Simulation summary

Task: estimate the ωB97X-D3(BJ) result for the gas-phase abstraction Co(Me-amd)2 + OH → Co(CH3NC(CH3)NCH2)(Me-amd) + H2O (Me-amd: N,N'-dimethylacetamidinate).
Answer: new O–H bond length in the second product 0.96 angstrom, MBO of the newly formed O–H bond in product 2 1.00 and q(O) (Hirshfeld, second product) -0.33 e

Task: estimate the ωB97X-D3(BJ) result for the gas-phase oxidative addition MoHCp(CO)2 + CH3OH → MoH2(CH3O)Cp(CO)2 (remark: a species has a lower, rearranged form).
Answer: O–H distance in the product (broken bond) 2.41 angstrom, MBO of the broken O–H bond in the product 0.00, new Mo–O bond length in the product 2.03 angstrom, MBO of the newly formed Mo–O bond in the product 0.79, new Mo–H bond length in the product 1.70 angstrom and MBO of the newly formed Mo–H bond in the product 0.74